DFT results

We ran r²SCAN-D4//rev-vdW-DF2 on solid Bi(C5H9O)3 (C5H9O has SMILES CC(C)=CC[O-]) (molecules joined by long bonds, space group P21/c, 4 formula units per primitive cell) (remark: the same calculation in rev-vdW-DF2 missed its lab check on differences between like compounds; the crystal's bond lengths may be wrong, to judge by measurements) and found that its energy of sublimation in the static-lattice approximation is 177.1 kJ/mol, its sublimation enthalpy at 298 K from the static energy with a −2RT correction is 172.1 kJ/mol and its D4 contribution to ΔE_sub (static) is 74.2 kJ/mol.